Computed values

Compound & Symmetry & Case & Method & Remark & Result \\
\hline
ZrTi3S8 & Cmmm & - & r2SCAN+rVV10 & doubtful: it includes the strain energy of another functional's geometry & formation energy -1.5 eV atom⁻¹ \\
rutile SnO2 & P42/mnm & (110) surface, 6.8 Å film & MACE-MPA-0 (machine-learned potential) & - & surface formation energy 0.9 J/m2 \\
Ag$_2$BrI(11$\bar{2}$0) surface & R3m & 4.5-Å-thick slab & PBE & - & IP 5.4 eV \\
Fe$_2$CoPd(110) surface & P4/mmm & 5.8-Å-thick slab & EAM (force field) & - & surface formation energy 1.7 J/m2 \\